Calculated properties

optB86b-vdW gives CuAl5 (space group P-3m1, trigonal) (-4.5% axial strain in the [0001] direction) a σ_uniaxial (tensile > 0) of -1.144 GPa.

GGA-PBE gives Er4FeGe (space group P4/mcc, tetragonal) a lattice constant a of 6.966 Å and a unit-cell edge length c of 5.954 Å.

r²SCAN gives a two-dimensional crystal of HfSSe (remark: doubtful) an ionization potential (IP) of 6.1 eV.

PET-OMAD-S (machine-learned potential) gives RbBiO3 (space group Pm-3m, cubic) a volume per atom of 15 A^3/atom.

GGA-PBE predicts that Y2ScInN4 (space group Cm) has an electron band mass of 0.37 m0.

GGA-PBEsol gives SrCuN (space group P6_3/mmc, hexagonal) a density of 6.211 g/cm³, an average nearest-neighbor distance of 2.348 Å, a lattice constant a of 3.631 Å, a unit-cell edge length c of 7.735 Å and an average distance from the N site to its 3 nearest neighbors of 2.096 Å.

GGA-PBEsol gives Sn2CGe (space group Pmn21) (at 1 GPa) a density of electronic states g(E) within roughly 0.2 eV on either side of the Fermi level of 0.092 states/eV per atom.

GGA-PBEsol predicts that CuIn5Se8 (space group F-43m, cubic) has a min. optical phonon freq. at Γ (imag. as negative) of 32.89 cm⁻¹.

GGA-PBE predicts that ZnAl2P2I2 (space group C2, monoclinic) ((001) in-plane biaxial strain of -2%) has a calculated E_g of 1.2 eV.

GFN1-xTB (tight binding) gives ordered AlP0.5As0.5 (space group Pmm2, orthorhombic) a relative energy vs. the P-4m2 ordering with 22% heteroatomic pairs of -6.117 meV/atom.

r²SCAN gives Cr2Si2O7 (space group C2/m, monoclinic) a maximum site-projected spin moment of 2.880 μ_B.

r²SCAN predicts that Rb2PtC2 (space group P-3m1) has an electron band mass of 0.29 m0.

SCAN predicts that Ru3Pt (space group Imm2) (+1.5% biaxial strain in the (001) plane) has a density of electronic states g(E) within roughly 0.2 eV on either side of the Fermi level of 1.078 states/eV per atom and a mean carrier speed at the Fermi energy of 3.966 10⁵ m/s.

r²SCAN predicts that anatase-type ZrO2 (space group I41/amd) (remark: without LO-TO splitting) has a highest Γ-point phonon frequency of 618 cm⁻¹. As measured, ZrO2 (monoclinic, P21/c) has a highest zone-centre phonon of 757 cm⁻¹ (highest Raman-active mode, Raman spectroscopy).

GGA-PBEsol gives MoTiC2 (space group P3m1, trigonal) (in the unit cell of MoSiC2) a density of electronic states g(E) within roughly 0.2 eV on either side of the Fermi level of 0.514 states/eV per atom.

LDA gives Ba2TiNbO6 (space group P4/mmm, tetragonal) (remark: doubtful: it includes the strain energy of another functional's geometry) a formation energy of -3.4 eV/atom.